Calculated properties

HSE12s predicts that In7Zn2 (space group P-31m) (on the lattice of In7Pb2) has a calculated energy gap of 0.0 eV.

MACE-MPA-0 (machine-learned potential) predicts that Mo2IrRh (space group P4/mmm) (under biaxial strain of +0.8% in the (001) plane) has a cell volume per atom of 15 A^3/atom.

HSE06 gives Ti5MoCN5 (space group P3m1) a cell volume per atom of 9 A^3/atom.

r2SCAN gives Al8P5Sb3 (space group Pm) (at the lattice parameters of Ga8P5Sb3) (remark: without LO-TO splitting) a highest optical phonon frequency at Γ of 454 cm-1.

PBEsol gives B2 MnPd (under biaxial strain of +1.2% in the (001) plane) (remark: not the ground state) a lowest zone-center optical phonon frequency (negative if imaginary) of 203.8 cm-1.

r2SCAN predicts that coloradoite (mercuric telluride) ((001)-plane biaxial strain: -4.5%, cell clamped out of plane) has an E(ε) − E(0) of 43.30 meV per atom and a mean biaxial stress (tension positive) of -4.832 GPa.

TM gives Mn2Fe7 (space group P-31m) (remark: not the ground state; doubtful) an electronic density of states near the Fermi level (within about 0.2 eV) of 1.650 states/eV per atom.

r2SCAN predicts that LiNbO3-type ZnGeO3 (space group R3c) (+1.8% shear strain between [1-100] and [11-20]) has a lowest zone-center optical phonon frequency (negative if imaginary) of 125.8 cm-1, an orientationally averaged electronic relative permittivity εr,∞ of 4.294 and a direction-averaged n(0) of 2.072.

r2SCAN predicts that GdRbO2 (space group R-3m) has a lowest zone-center optical phonon frequency (negative if imaginary) of -78.19 cm-1.

Experiment gives unstrained CuAlS2 (chalcopyrite, I-42d) a band gap of 3.49 eV (300 K, direct, electroreflectance). r2SCAN predicts that chalcopyrite copper aluminum sulfide ((110)-plane biaxial strain: +3%, cell clamped out of plane) has a calculated minimum direct energy gap of 1.936 eV.

PBEsol gives MgPd3Ni2 (space group P-3m1) a net magnetic moment μ of 0.2 μB/atom.

HSE06 predicts that BaMg2P2O8 (space group P-3) has a calculated minimum direct energy gap of 6.684 eV.